- oxygen-bridged dimer H-Si(NH)(O)-O-Si-OH strained by +2%: Quantum ESPRESSO (PBE, equivalent core) nitrogen 1s binding-energy shift ΔE<sub>B</sub> -0.32 eV, ΔBE(Si 2p, right atom) 1.98 eV
- AgHgSeBr in Pmma: HSE06 computed smallest direct band-gap energy E<sub>g</sub>,dir 2.58 eV